Calculated properties

Calculations on rhombohedral Nd₂Ir₇ in R-3m, No. 166 with r2SCAN meta-GGA yield a Bader partial charge averaged over Nd sites of 1.67 e and a Bader partial charge averaged over Ir sites of -0.48 e. With HSE06 hybrid DFT, we obtain for rhombohedral Ca₆N₂Te₃ in R-3c, No. 167 a calculated E_gap of 2.85 eV.